B3LYP-D4/C-PCM predicts that the third transition state in the aqueous cleavage of the Ge-Ge bond of GeH2(GeH3)-GeH3 (a cluster model of germanium) by F⁻ (6 further explicit waters, etchant at 1 mol/L, direct path with no adduct; at this point: H transfer) has a Ge-Ge bond distance (bond to the leaving group) of 4.240 Å and a magnitude of the unstable-mode frequency of 1363 1/cm. B3LYP-D4/C-PCM gives the transition state in the aqueous oxidation of the Ge-Ge bond of GeH2(GeH3)-GeH3 (a cluster model of germanium) by H2O2 with HF (3 further explicit waters, etchant at 1 mol/L, its parts already together, one-step oxidation; at this point: 2 Ge-O bonds form, Ge-Ge breaks, O-O breaks and 2 H transfers) a Ge-Ge bond distance (bond to the leaving group) of 2.594 Å, a magnitude of the unstable-mode frequency of 674 1/cm, a forming Ge–O bond distance of 2.391 Å and an angle between the forming bond and the leaving-group bond of 58 deg.